Calculated properties

amorphous SiO2 with 4.1 OH per nm², reaction O-H* + O-TiI3* → (O)2TiI2* + HI (later ligand exchange; following O-H* + TiI4 → O-TiI3* + HI; the grafted Ti is bonded to one O and one OH of the surface), 1.45 nm² cell by ωB97M-V//r2SCAN+rVV10 (remark: r2SCAN+rVV10 missed its lab check on barriers; one patch of a glass that a learned potential made) => E_a 0.61 eV, E_a,rev (from adsorbed products) 0.47 eV